Simulation summary

ZnO (P63mc) with Ce on 2.78% of the Zn sites (1.2×10²¹ cm⁻³), periodic array of neutral dopants, at the undoped r2SCAN lattice, site symmetry m, no spin-orbit coupling; TASK on r²SCAN geometries (remark: not checked against measurements; another form is close in energy, and other methods may prefer it); mean energy of the second-lowest majority-spin Ce f level in the conduction band (above the valence band edge): 4.13 eV; bottom of the second-lowest majority-spin Ce f level in the conduction band (above the valence band edge): 3.64 eV; top of the second-lowest majority-spin Ce f level in the conduction band (above the valence band edge): 4.61 eV; filling of the second-lowest majority-spin Ce f level in the conduction band: 0.0 %; share on Ce of the second-lowest majority-spin Ce f level in the conduction band: 88 %